Simulation summary

We ran r²SCAN+SOC on Ga substituting for Ta in Ta2N in P-31m (5.56% Ga) and found that its DOS near E_F (about ±0.4 eV) is 0.324 states/eV per atom.

When a neutral Ge-site vacancy (site 13 of 14) in CGe14Sn in P3m1 (48 atoms per supercell) is calculated with r²SCAN+SOC, the DOS near E_F (about ±0.4 eV) is 0.196 states/eV per atom.

When a Cu atom occupying a Pt lattice site (site 2 of 4) in Pt9SnZr2 in P4/mmm (1/18 substitution) is calculated with HSE06 hybrid DFT, the DOS near E_F (about ±0.4 eV) is 0.168 states/eV per atom.

We ran r2SCAN meta-GGA on a neutral Ca-site vacancy in BCaPt3 in Pm (30 atoms per supercell) and found that its DOS near E_F (about ±0.4 eV) is 0.360 states/eV per atom.

When Al6GaHf4Zn5 in Cm (dopants on mutually distant sites) is calculated with r²SCAN+SOC (remark: doubtful: the average over energy may be far from the value at the Fermi level itself, and can even change the other way), the DOS near E_F (about ±0.4 eV) is 0.258 states/eV per atom.

We ran r2SCAN meta-GGA on MoNiP in Pnma and found that its DOS near E_F (about ±0.4 eV) is 0.709 states/eV per atom.

We ran WC on a Lu atom occupying a Ba lattice site (next to 12 Ba) in ordered Ba0.75Sr0.25 in P-6m2 (1/27 substitution) and found that its DOS near E_F (about ±0.4 eV) is 1.495 states/eV per atom.

When a neutral Ru-site vacancy in RuV7 in Im-3m (32 atoms per supercell) is calculated with HISS, the DOS near E_F (about ±0.4 eV) is 0.856 states/eV per atom.

When a neutral Ti-site vacancy (14-fold site) in AlCu2InNi2Ti2 in P-4m2 (32 atoms per supercell) is calculated with r2SCAN meta-GGA, the DOS near E_F (about ±0.4 eV) is 0.527 states/eV per atom.

We ran DFT (PBEsol) on a Pt atom occupying a Pd lattice site in Au2CaPd3 in P6/mmm (16.7% Pt substitution) and found that its DOS near E_F (about ±0.4 eV) is 0.562 states/eV per atom.

When a neutral Ge-site vacancy in Al4Ge2Mg2Rh in C2/m (36 atoms per supercell) is calculated with HSE06 hybrid DFT, the DOS near E_F (about ±0.4 eV) is 0.204 states/eV per atom.

When a neutral Hg-on-Ba antisite in HgBa2CuO4 in P4/mmm (32-atom cell) is calculated with DFT (PBEsol), the DOS near E_F (about ±0.4 eV) is 0.120 states/eV per atom.